Simulation summary

r²SCAN run on Rb4K3AgF8 (space group R-3m) finished: electrons per atom (filled shells, F 2p) = 5.8, band centre from the valence band top (filled shells, F 2p) = -2.07 eV
r²SCAN run on CuSnIrS4 (space group Imma) finished: electrons per atom (filled shells, Cu 3d) = 9.7, band centre from the valence band top (filled shells, Cu 3d) = -1.74 eV, electrons per atom (filled shells, Sn 5s) = 1.3, band centre from the valence band top (filled shells, Sn 5s) = -8.01 eV, electrons per atom (filled shells, Sn 5p) = 1.9, electrons per atom (filled shells, Ir 5d) = 7.6
r²SCAN run on BaAg6Ga2 (space group P4/mmm) finished: electrons per atom (filled shells, Ba 5p) = 6.0, band centre from the Fermi level (filled shells, Ba 5p) = -13.56 eV, electrons per atom (filled shells, Ag 4d) = 9.8, band centre from the Fermi level (filled shells, Ag 4d) = -4.86 eV, electrons per atom (filled shells, Ga 4s) = 1.4, band centre from the Fermi level (filled shells, Ga 4s) = -6.41 eV
r2SCAN+rVV10 run on Ba2AgSb (space group Fm-3m) finished: electrons per atom (filled shells, Ba 5p) = 6.0, band centre from the valence band top (filled shells, Ba 5p) = -14.09 eV, electrons per atom (filled shells, Ag 4d) = 9.9, band centre from the valence band top (filled shells, Ag 4d) = -4.52 eV, electrons per atom (filled shells, Sb 5s) = 1.8, band centre from the valence band top (filled shells, Sb 5s) = -8.52 eV
r²SCAN run on Cu2Au7Ga2 (space group C2/m) finished: electrons per atom (filled shells, Cu 3d) = 9.8, band centre from the Fermi level (filled shells, Cu 3d) = -2.87 eV, electrons per atom (filled shells, Au 5d) = 9.7, band centre from the Fermi level (filled shells, Au 5d) = -4.58 eV, electrons per atom (filled shells, Ga 4s) = 1.4, band centre from the Fermi level (filled shells, Ga 4s) = -6.76 eV
r2SCAN+rVV10 run on C12H21N2NaS (space group P-1) finished: electrons per atom (filled shells, S 3p) = 4.6, band centre from the valence band top (filled shells, S 3p) = -1.34 eV
r²SCAN run on CuAu3Al2 (space group Imma) finished: electrons per atom (filled shells, Cu 3d) = 9.8, band centre from the Fermi level (filled shells, Cu 3d) = -2.75 eV, electrons per atom (filled shells, Au 5d) = 9.6, band centre from the Fermi level (filled shells, Au 5d) = -5.76 eV, electrons per atom (filled shells, Al 3p) = 2.5, band centre from the Fermi level (filled shells, Al 3p) = -4.94 eV
r²SCAN run on Zr5Co2Ga (space group I4/mcm) finished: electrons per atom (filled shells, Ga 4p) = 2.6, band centre from the Fermi level (filled shells, Ga 4p) = -2.13 eV
r²SCAN run on Y3Ni2Al6 (space group Im-3m) finished: electrons per atom (filled shells, Y 4d) = 2.2, band centre from the Fermi level (filled shells, Y 4d) = -1.68 eV, electrons per atom (filled shells, Ni 3d) = 8.8, band centre from the Fermi level (filled shells, Ni 3d) = -2.20 eV, electrons per atom (filled shells, Al 3p) = 2.3, band centre from the Fermi level (filled shells, Al 3p) = -3.39 eV
r²SCAN run on BaPd4In6 (space group P-6m2) finished: electrons per atom (filled shells, In 5p) = 2.0, band centre from the Fermi level (filled shells, In 5p) = -3.15 eV
r2SCAN+rVV10 run on Y4GaTeSe2 (space group P2/m) finished: electrons per atom (filled shells, Te 5s) = 1.6, band centre from the Fermi level (filled shells, Te 5s) = -12.71 eV, electrons per atom (filled shells, Te 5p) = 4.5, band centre from the Fermi level (filled shells, Te 5p) = -4.31 eV, electrons per atom (filled shells, Se 4p) = 4.6, band centre from the Fermi level (filled shells, Se 4p) = -4.75 eV
r²SCAN run on Zr4Co2AsP (space group Pm) finished: electrons per atom (filled shells, Zr 4d) = 3.1, band centre from the Fermi level (filled shells, Zr 4d) = -2.08 eV, electrons per atom (filled shells, Co 3d) = 7.8, band centre from the Fermi level (filled shells, Co 3d) = -1.96 eV, electrons per atom (filled shells, As 4s) = 1.5, band centre from the Fermi level (filled shells, As 4s) = -11.98 eV